Calculated properties

compound & space group & case & method & result \\
\hline
orthorhombic dicalcium germanide & - & temperature: 300 & PET-OMAD, anharmonic (SCPH), on a structure that the potential relaxed and DFT didn't & static ω$_{min}$ in the supercell (SCPH, ML potential, T = 300 K) 38 cm⁻¹; static frequency of the softest cell-doubling mode at 300 K (SCPH, machine-learned potential) 45 cm⁻¹; anharmonicity score σ^A with quantum zero-point fluctuations at 300 K from SCPH using an MLIP 0.23; vibrational free energy F$_{vib}$ at T = 300 K (SCPH, ML potential) -33.0 meV atom⁻¹; minimum T with no imaginary phonon modes (SCPH + MLIP) 0.0 K; σ^A (300 K, SCPH, MLIP, no zero-point motion) 0.22 \\
B3 magnesium sulfide & - & temperature: 300 & PET-OMAD, anharmonic (SCPH), on a structure that the potential relaxed and DFT didn't & static ω$_{min}$ in the supercell (SCPH, ML potential, T = 300 K) 45 cm⁻¹; static frequency of the softest cell-doubling mode at 300 K (SCPH, machine-learned potential) 77 cm⁻¹; static SCPH frequency of the lowest zone-center optical mode (when polar) at 300 K using an MLIP 317 cm⁻¹; anharmonicity score σ^A with quantum zero-point fluctuations at 300 K from SCPH using an MLIP 0.24; vibrational free energy F$_{vib}$ at T = 300 K (SCPH, ML potential) 5.9 meV atom⁻¹; minimum T with no imaginary phonon modes (SCPH + MLIP) 0.0 K \\
BeNi$_{7}$Sn$_{8}$(BO$_{3}$)$_{16}$ & R$\bar{3}$ & temperature: 300 & PET-OMat, anharmonic (SCPH), on a structure that the potential relaxed and DFT didn't & static ω$_{min}$ in the supercell (SCPH, ML potential, T = 300 K) -128 cm⁻¹; static frequency of the softest cell-doubling mode at 300 K (SCPH, machine-learned potential) -128 cm⁻¹; static SCPH frequency of the lowest zone-center optical mode (when polar) at 300 K using an MLIP -121 cm⁻¹; anharmonicity score σ^A with quantum zero-point fluctuations at 300 K from SCPH using an MLIP 0.25; σ^A (300 K, SCPH, MLIP, no zero-point motion) 0.24 \\
tungsten dinitride & P6$_{4}$22 & temperature: 300 & PET-MAD, anharmonic (SCPH), on a structure that the potential relaxed and DFT didn't & static ω$_{min}$ in the supercell (SCPH, ML potential, T = 300 K) -27 cm⁻¹; static frequency of the softest cell-doubling mode at 300 K (SCPH, machine-learned potential) -27 cm⁻¹; anharmonicity score σ^A with quantum zero-point fluctuations at 300 K from SCPH using an MLIP 0.28; minimum T with no imaginary phonon modes (SCPH + MLIP) 640 K; σ^A (300 K, SCPH, MLIP, no zero-point motion) 0.30 \\